crystal & space group & system & theory & remark & result \\
\hline
Rb2Hg7 & P-3m1 & r2SCAN-relaxed structure & HSE06 + Boltzmann transport with a constant relaxation time & the same calculation in r2SCAN missed its lab check on Hall coefficients for a constant mean free path & ordinary Hall coefficient R_0 at 295 K in a weak field parallel to a (negative for electron-like carriers) -2.16 ×10⁻¹⁰ m³/C; R_H (ordinary, B → 0, B ∥ c, T = 295 K, negative if electron-like) 5.00 ×10⁻¹⁰ m³/C; ordinary ⟨R_H⟩ (295 K, B → 0, orientation average) 0.229 ×10⁻¹⁰ m³/C \\
LaPt2Ge2 & P21/c & r2SCAN structure, axes b < c < a & LAK + Boltzmann transport with a constant relaxation time & the same calculation in r2SCAN missed its lab check on Hall coefficients for a constant mean free path; so anisotropic that a polycrystal's value can lie far from the mean & ordinary ⟨R_H⟩ (295 K, B → 0, orientation average) 0.299 ×10⁻¹⁰ m³/C \\